Calculated properties

Formula; Symmetry; Case; Method; Remark; Result
BaSi2; P4332; Te substituting for Si, 1 in 16; HSE06; -; calculated energy gap between occupied and unoccupied states 0.027 eV
TlGeSbBr₆; P312; -; HSE06; -; "calculated max. energy gap near EF 2.668 eV; calculated energy gap between occupied and unoccupied states 2.668 eV"
WPt3Cu2; P4/mmm; -; EAM (force field); doubtful: it relaxed to a cell whose proportions differ from the given one's by over 8%; atomic volume 14.1 Å³/atom
Sc₂SnN; R3̄m; -; optB88-vdW; doubtful: it includes the strain energy of another functional's geometry; E_form -1.40 eV atom⁻¹